Computed values

According to r2SCAN+rVV10, a slab model of the orthorhombic Pca21 ZrO2 (011) surface (free-standing, 8 cation layers) (4 adsorbed H2O per face in a 38 Å² cell, negative face given 1 H⁺ taken from the positive face, polar direction c) (remark: not checked against measurements) has an average bond length of 3-fold coordinated O at the negative polar surface of 2.11 Å, an average partial charge (Bader) of O with cation coordination number 3 at the negative polar surface of -1.31 e, a d_avg(OH–cation) for 1-coordinate OH at the negative polar surface of 2.13 Å, a mean q_Bader of OH bound to 1 cation (P− surface) of -0.68 e, a ⟨d(M–OH)⟩ for μ_2-OH on the P− face of 2.22 Å and an average Bader charge of OH coordinated to 2 cations on the negatively polarized surface of -0.71 e.
According to r2SCAN+rVV10, atomic H adsorbed on α-quartz SiO2(0001) with 9.7 F per nm² (adsorbate surface density 0.70 × 10¹⁸ m⁻²) (remark: not checked against measurements) has an adsorption energy (negative if bound) of -0.07 eV and an adsorption energy relative to ½ H2 of 2.27 eV.
At the ωB97M-V//ωB97X-D3(BJ) level, the gas-phase reaction HfCp2Cl2 + Si(NH2)4 → Hf(NHSi(NH2)3)CpCl2 + CpH (second reactant: a molecular model of an amino group; surface modeled: silicon nitride) (remark: not checked against measurements; another of the model's groups binds in the highest saddle, which may lie too low) shows an enthalpic barrier at 298 K from infinitely separated reactants along the singlet reaction path of 72.2 kJ/mol.
At the DFT (PBEsol) level, interstitial H at the (112)[1-10] symmetric tilt grain boundary in θ-CuAl2 (one solute atom per 0.83 nm²) (remark: not checked against measurements) shows a lowest segregation energy relative to an interstitial site in bulk CuAl2 (negative = favored) of -0.10 eV.